| Crystal | Symmetry | System | Theory | Remark | Result | observed |
|---|---|---|---|---|---|---|
| Tb3AlSi3O12 | Ia-3 | - | r²SCAN | 4f levels left out | calculated bandgap energy 4.06 eV | - |
| triclinic SiP2OF2 | #2 | - | r²SCAN+rVV10 | - | mass density 2.51 g/cm3; energy relative to the most stable decomposition products 28 meV/atom; cohesive energy 4.92 eV per atom | - |
| GaAsCl8 | P-4 | - | the Bethe-Salpeter equation (on r²SCAN's bands) | - | BSE-calculated electron–hole binding energy of the lowest-lying spin-singlet exciton 0.837 eV; E(first bright exciton) − E(S1) 133 meV; total oscillator strength f_tot of the first bright exciton 0.13 per nm³; singlet–triplet exchange splitting of the lowest exciton 79.6 meV | - |
| tetragonal RbTaOCl4 | #75 | start: r²SCAN | GW (G0W0@r²SCAN) | - | calculated bandgap energy 5.50 eV | - |
| orthorhombic KCuThSe3 | #63 | gap: HSE06, wavelength: 589, thickness: 500 | r²SCAN with independent particles and HSE06's gap | - | electronic contribution to the relative permittivity at the independent-particle level 5.82 | - |
| K2RhInH6 | Fm-3m | temperature: 300, doping: 20 | r²SCAN | - | inertial (conductivity) effective mass at 300 K with 10²⁰ electrons/cm³ 0.26 mₑ; Nv*K* for electrons (n = 10²⁰ cm⁻³, T = 300 K) 43.1; peak thermoelectric power factor (PF) for electrons along the most favorable axis at 300 K with a constant relaxation time of 10 fs 80.9 μW/(cm K²); hole conductivity effective mass m*c (p = 10²⁰ cm⁻³, T = 300 K) 0.13 mₑ; p-type Fermi surface complexity factor Nv*K* at 10²⁰ cm⁻³ and 300 K 4.2; peak thermoelectric power factor (PF) for holes along the most favourable axis at 300 K with a constant relaxation time of 10 fs 7.2 μW/(cm K²) | - |
| WGeSi | P4/nmm | element: Ge | a learned potential, harmonic, on a structure that the potential relaxed and DFT didn't | - | lowest zone-center optical phonon frequency (MLIP, imaginary shown as negative) 124 cm-1; maximum phonon frequency at Γ from a machine-learned interatomic potential (no NAC) 408 cm-1; lowest vibrational wavenumber among modes that double the unit cell (machine-learned force field, negative when imaginary) 77 cm-1; imaginary soft-mode frequency from an ML potential (most negative value, 0 if none) 0 cm-1; maximum phonon frequency (machine-learning potential) 409 cm-1; MLIP-predicted mean phonon wavenumber 223 cm-1 | - |
| paraelectric SbSI | - | - | HSE | - | calculated bandgap energy 2.26 eV | optical gap = 1.95 eV (paraelectric, 300 K, optical absorption edge) |
| thortveitite-type Er2Si2O7 | - | - | HSE | 4f levels left out | calculated smallest valence-to-conduction band separation at the same k-point 6.71 eV | - |
| NaZn4SnAs2 | R-3m | - | r²SCAN | - | heat of formation -0.23 eV per atom | - |
| tetragonal Ba10Te8I9Cl3 | #75 | - | r²SCAN+rVV10 with independent particles and HSE06's gap | - | electronic contribution to the relative permittivity at the independent-particle level 6.49; polarization-dependent absorption edge shift 1.45 eV; theoretical maximum solar cell efficiency for a film 500 nm thick 29.1 %; abs. coeff. (589 nm) 20.53 per μm | - |
| orthorhombic SrPbI4 | #26 | - | r²SCAN+rVV10 | - | mean atomic volume 41.2 Å3/atom | - |
| monoclinic Ge(NH3)Br2 | #8 | - | HSE | - | calculated smallest valence-to-conduction band separation at the same k-point 3.91 eV | - |
| K3BP2 | P21/c | - | r²SCAN+rVV10 | - | magnetic moment 0.00 Bohr magnetons per atom | - |
| orthorhombic SnIBr | #74 | - | HSE | - | calculated bandgap energy 1.49 eV | - |
| cubic CaGe2S5 | #227 | - | r²SCAN+rVV10 | - | heat of formation -0.86 eV per atom | - |